{"formula": "free pair of neutral gallium and iodine atoms", "case": "lowest-lying state found, central collision (b = 0), energy in the centre-of-mass frame", "xc": "scalar-relativistic ωB97M-V", "remark": "not checked against measurements", "classical turning point at 1 eV [Å]": 1.900, "classical turning point at 3 eV [Å]": 1.821, "classical turning point at 10 eV [Å]": 1.648, "classical turning point at 30 eV [Å]": 1.418, "classical turning point at 100 eV [Å]": 1.133, "classical turning point at 300 eV [Å]": 0.894}
{"formula": "free pair of neutral phosphorus and barium atoms", "case": "lowest-lying state found, central collision (b = 0), energy in the centre-of-mass frame", "xc": "scalar-relativistic Hartree-Fock", "remark": "not checked against measurements", "classical turning point at 1 eV [Å]": 2.251, "classical turning point at 3 eV [Å]": 2.040, "classical turning point at 10 eV [Å]": 1.746, "classical turning point at 30 eV [Å]": 1.458, "classical turning point at 100 eV [Å]": 1.144, "classical turning point at 300 eV [Å]": 0.839}
{"formula": "free pair of neutral carbon and nitrogen atoms", "case": "lowest-lying state found, central collision (b = 0), energy in the centre-of-mass frame", "xc": "scalar-relativistic LDA", "remark": "not checked against measurements", "classical turning point at 1000 eV [Å]": 0.204, "classical turning point at 3000 eV [Å]": 0.1086}
{"formula": "free pair of neutral hydrogen and platinum atoms", "case": "lowest-lying state found, central collision (b = 0), energy in the centre-of-mass frame", "xc": "scalar-relativistic Hartree-Fock", "remark": "not checked against measurements", "classical turning point at 300 eV [Å]": 0.375, "classical turning point at 1000 eV [Å]": 0.2251, "classical turning point at 3000 eV [Å]": 0.1313}
{"formula": "free pair of neutral aluminum and titanium atoms", "case": "lowest-lying state found, central collision (b = 0), energy in the centre-of-mass frame", "xc": "scalar-relativistic r²SCAN", "remark": "not checked against measurements; r2SCAN's free Ti atom has a configuration that isn't the lowest in CCSD(T)", "classical turning point at 1 eV [Å]": 1.875, "classical turning point at 3 eV [Å]": 1.730, "classical turning point at 10 eV [Å]": 1.455, "classical turning point at 30 eV [Å]": 1.192, "classical turning point at 100 eV [Å]": 0.920}
{"formula": "an isolated pair of neutral Ni atoms", "case": "lowest electronic state found, head-on collision, by centre-of-mass energy", "xc": "scalar-relativistic MP2", "remark": "not checked against measurements; less sure, as one determinant describes the pair poorly; far from CCSD(T), as second order isn't enough", "classical turning point at 1 eV [Å]": 1.518}
{"formula": "free pair of neutral nitrogen and rhodium atoms", "case": "lowest-lying state found, central collision (b = 0), energy in the centre-of-mass frame", "xc": "scalar-relativistic r²SCAN", "remark": "not checked against measurements", "classical turning point at 1000 eV [Å]": 0.4267, "classical turning point at 3000 eV [Å]": 0.2772}
{"formula": "free pair of neutral chromium and silver atoms", "case": "lowest-lying state found, central collision (b = 0), energy in the centre-of-mass frame", "xc": "scalar-relativistic LDA", "remark": "not checked against measurements", "classical turning point at 1 eV [Å]": 1.857, "classical turning point at 3 eV [Å]": 1.748, "classical turning point at 10 eV [Å]": 1.550, "classical turning point at 30 eV [Å]": 1.323, "classical turning point at 100 eV [Å]": 1.047, "classical turning point at 300 eV [Å]": 0.816}
{"formula": "free pair of neutral argon and tellurium atoms", "case": "lowest-lying state found, central collision (b = 0), energy in the centre-of-mass frame", "xc": "scalar-relativistic LDA", "remark": "not checked against measurements", "classical turning point at 1000 eV [Å]": 0.596, "classical turning point at 3000 eV [Å]": 0.4023}
{"formula": "free pair of neutral cobalt and osmium atoms", "case": "lowest-lying state found, central collision (b = 0), energy in the centre-of-mass frame", "xc": "scalar-relativistic LDA", "remark": "not checked against measurements; lacks spin-orbit coupling, which matters here", "classical turning point at 1 eV [Å]": 1.570, "classical turning point at 3 eV [Å]": 1.522, "classical turning point at 10 eV [Å]": 1.409, "classical turning point at 30 eV [Å]": 1.255, "classical turning point at 100 eV [Å]": 1.050}
{"formula": "free pair of neutral sulfur and chlorine atoms", "case": "lowest-lying state found, central collision (b = 0), energy in the centre-of-mass frame", "xc": "scalar-relativistic r²SCAN", "remark": "not checked against measurements", "classical turning point at 1000 eV [Å]": 0.434, "classical turning point at 3000 eV [Å]": 0.2704}
{"formula": "free pair of neutral manganese and nickel atoms", "case": "lowest-lying state found, central collision (b = 0), energy in the centre-of-mass frame", "xc": "scalar-relativistic MP2", "remark": "not checked against measurements", "classical turning point at 100 eV [Å]": 0.916, "classical turning point at 300 eV [Å]": 0.712, "classical turning point at 3000 eV [Å]": 0.3649}
{"formula": "free pair of neutral nitrogen and xenon atoms", "case": "lowest-lying state found, central collision (b = 0), energy in the centre-of-mass frame", "xc": "scalar-relativistic ωB97M-V", "remark": "not checked against measurements", "classical turning point at 1000 eV [Å]": 0.4602, "classical turning point at 3000 eV [Å]": 0.294}
{"formula": "free pair of neutral selenium and iridium atoms", "case": "lowest-lying state found, central collision (b = 0), energy in the centre-of-mass frame", "xc": "scalar-relativistic LDA", "remark": "not checked against measurements", "classical turning point at 300 eV [Å]": 0.918, "classical turning point at 1000 eV [Å]": 0.681, "classical turning point at 3000 eV [Å]": 0.504}
{"formula": "free pair of neutral helium and gold atoms", "case": "lowest-lying state found, central collision (b = 0), energy in the centre-of-mass frame", "xc": "scalar-relativistic LDA", "remark": "not checked against measurements", "classical turning point at 1 eV [Å]": 1.607, "classical turning point at 3 eV [Å]": 1.367, "classical turning point at 10 eV [Å]": 1.124, "classical turning point at 30 eV [Å]": 0.904, "classical turning point at 100 eV [Å]": 0.670, "classical turning point at 300 eV [Å]": 0.4796}
{"formula": "free pair of neutral iron and selenium atoms", "case": "lowest-lying state found, central collision (b = 0), energy in the centre-of-mass frame", "xc": "scalar-relativistic LDA", "remark": "not checked against measurements", "classical turning point at 1 eV [Å]": 1.589, "classical turning point at 3 eV [Å]": 1.536, "classical turning point at 10 eV [Å]": 1.411, "classical turning point at 30 eV [Å]": 1.230, "classical turning point at 100 eV [Å]": 0.996, "classical turning point at 300 eV [Å]": 0.784}
{"formula": "an isolated pair of neutral Sr and Os atoms", "case": "lowest electronic state found, head-on collision, by centre-of-mass energy", "xc": "scalar-relativistic ωB97M-V", "remark": "not checked against measurements; lacks spin-orbit coupling, which matters here", "classical turning point at 1 eV [Å]": 2.005, "classical turning point at 3 eV [Å]": 1.859, "classical turning point at 10 eV [Å]": 1.639, "classical turning point at 30 eV [Å]": 1.425, "classical turning point at 100 eV [Å]": 1.173}
{"formula": "an isolated pair of neutral Cl and Tl atoms", "case": "lowest electronic state found, head-on collision, by centre-of-mass energy", "xc": "scalar-relativistic LDA", "remark": "not checked against measurements", "classical turning point at 300 eV [Å]": 0.855, "classical turning point at 1000 eV [Å]": 0.618, "classical turning point at 3000 eV [Å]": 0.4326}
{"formula": "free pair of neutral tungsten and lead atoms", "case": "lowest-lying state found, central collision (b = 0), energy in the centre-of-mass frame", "xc": "scalar-relativistic ωB97M-V", "remark": "not checked against measurements", "classical turning point at 300 eV [Å]": 1.034, "classical turning point at 1000 eV [Å]": 0.785, "classical turning point at 3000 eV [Å]": 0.592}
{"formula": "free pair of neutral nickel and cesium atoms", "case": "lowest-lying state found, central collision (b = 0), energy in the centre-of-mass frame", "xc": "scalar-relativistic Hartree-Fock", "remark": "not checked against measurements", "classical turning point at 10 eV [Å]": 1.750, "classical turning point at 30 eV [Å]": 1.394, "classical turning point at 100 eV [Å]": 1.103, "classical turning point at 300 eV [Å]": 0.874, "classical turning point at 1000 eV [Å]": 0.636, "classical turning point at 3000 eV [Å]": 0.4556}
{"formula": "free pair of neutral magnesium and selenium atoms", "case": "lowest-lying state found, central collision (b = 0), energy in the centre-of-mass frame", "xc": "scalar-relativistic ωB97M-V", "remark": "not checked against measurements", "classical turning point at 1000 eV [Å]": 0.4678, "classical turning point at 3000 eV [Å]": 0.3088}
{"formula": "free pair of neutral fluorine and strontium atoms", "case": "lowest-lying state found, central collision (b = 0), energy in the centre-of-mass frame", "xc": "scalar-relativistic r²SCAN", "remark": "not checked against measurements", "classical turning point at 1 eV [Å]": 1.471, "classical turning point at 3 eV [Å]": 1.419, "classical turning point at 10 eV [Å]": 1.291, "classical turning point at 30 eV [Å]": 1.098, "classical turning point at 100 eV [Å]": 0.864, "classical turning point at 300 eV [Å]": 0.661}
{"formula": "an isolated pair of neutral Tc and Hf atoms", "case": "lowest electronic state found, head-on collision, by centre-of-mass energy", "xc": "scalar-relativistic CCSD(T)", "remark": "not checked against measurements", "classical turning point at 300 eV [Å]": 0.929, "classical turning point at 1000 eV [Å]": 0.705, "classical turning point at 3000 eV [Å]": 0.521}
{"formula": "free pair of neutral zirconium and molybdenum atoms", "case": "lowest-lying state found, central collision (b = 0), energy in the centre-of-mass frame", "xc": "scalar-relativistic Hartree-Fock", "remark": "not checked against measurements", "classical turning point at 3000 eV [Å]": 0.4708}
{"formula": "free pair of neutral iodine and gold atoms", "case": "lowest-lying state found, central collision (b = 0), energy in the centre-of-mass frame", "xc": "scalar-relativistic LDA", "remark": "not checked against measurements", "classical turning point at 1000 eV [Å]": 0.772, "classical turning point at 3000 eV [Å]": 0.569}
{"formula": "free pair of neutral neon and palladium atoms", "case": "lowest-lying state found, central collision (b = 0), energy in the centre-of-mass frame", "xc": "scalar-relativistic r²SCAN", "remark": "not checked against measurements", "classical turning point at 1 eV [Å]": 1.889, "classical turning point at 3 eV [Å]": 1.666, "classical turning point at 10 eV [Å]": 1.419, "classical turning point at 30 eV [Å]": 1.189, "classical turning point at 100 eV [Å]": 0.929, "classical turning point at 300 eV [Å]": 0.696}
{"formula": "an isolated pair of neutral Tc and Pb atoms", "case": "lowest electronic state found, head-on collision, by centre-of-mass energy", "xc": "scalar-relativistic Hartree-Fock", "remark": "not checked against measurements; lacks spin-orbit coupling, which matters here", "classical turning point at 1 eV [Å]": 2.267, "classical turning point at 3 eV [Å]": 2.134, "classical turning point at 10 eV [Å]": 1.875, "classical turning point at 30 eV [Å]": 1.596, "classical turning point at 100 eV [Å]": 1.275}
{"formula": "free pair of neutral manganese and yttrium atoms", "case": "lowest-lying state found, central collision (b = 0), energy in the centre-of-mass frame", "xc": "scalar-relativistic MP2", "remark": "not checked against measurements; less sure, as one determinant describes the pair poorly", "classical turning point at 300 eV [Å]": 0.799}
{"formula": "free pair of neutral krypton and strontium atoms", "case": "lowest-lying state found, central collision (b = 0), energy in the centre-of-mass frame", "xc": "scalar-relativistic ωB97M-V", "remark": "not checked against measurements", "classical turning point at 1000 eV [Å]": 0.629, "classical turning point at 3000 eV [Å]": 0.4468}
{"formula": "free pair of neutral potassium and antimony atoms", "case": "lowest-lying state found, central collision (b = 0), energy in the centre-of-mass frame", "xc": "scalar-relativistic ωB97M-V", "remark": "not checked against measurements", "classical turning point at 1 eV [Å]": 2.346, "classical turning point at 3 eV [Å]": 2.105, "classical turning point at 10 eV [Å]": 1.760, "classical turning point at 30 eV [Å]": 1.461, "classical turning point at 100 eV [Å]": 1.140, "classical turning point at 300 eV [Å]": 0.852}
{"formula": "an isolated pair of neutral O and Sn atoms", "case": "lowest electronic state found, head-on collision, by centre-of-mass energy", "xc": "scalar-relativistic r²SCAN", "remark": "not checked against measurements", "classical turning point at 1000 eV [Å]": 0.4671, "classical turning point at 3000 eV [Å]": 0.3014}
{"formula": "free pair of neutral silicon and bismuth atoms", "case": "lowest-lying state found, central collision (b = 0), energy in the centre-of-mass frame", "xc": "scalar-relativistic CCSD(T)", "remark": "not checked against measurements; lacks spin-orbit coupling, which matters here", "classical turning point at 1 eV [Å]": 1.883, "classical turning point at 3 eV [Å]": 1.798, "classical turning point at 10 eV [Å]": 1.619, "classical turning point at 30 eV [Å]": 1.382, "classical turning point at 100 eV [Å]": 1.088}